First-principles data

MACE-MPA-0 (machine-learned potential) predicts that Ti3NiPd2Ge3 [Amm2] has a lowest zone-centre optic mode frequency (negative when imaginary) of 87.49 1/cm.